DFT results

Formula & System & Functional & Remark & Internuclear distance of the carbon-hydrogen bond [Å] & z coordinate relative to the highest non-hydrogen atom of the slab without adsorbate [Å] \\
\hline
α-cristobalite SiO2(101) with 4.9 single silanols per nm² & C atom (bonded to H, 2 C and Sc; C-C 1.42 to 1.43 Å, C-Sc 2.43 Å) of intact adsorbed ScCp3, coverage 0.61 per nm² & r²SCAN+rVV10 & partly dissociated, with a bond stretched by over 18% & 1.08 & 1.3 \\